First-principles data

rev-vdW-DF2 run on O absorbed interstitially beneath the Si-terminated (10-11) surface of hexagonal MoSi2, adsorbate density 5.6 O nm⁻² (4/cell), lowest-energy position of the weakest-bound atom for depths from 2.15 to 4.3 Å, remaining adsorbates on the surface finished: lowest of the three vibrational frequencies of O (host atoms fixed) = 304 cm⁻¹, vibrational wavenumber of O in the frozen host (intermediate mode of three) = 625 cm⁻¹, wavenumber ν̃ of the highest of three localised oxygen vibrations in a static lattice = 691 cm⁻¹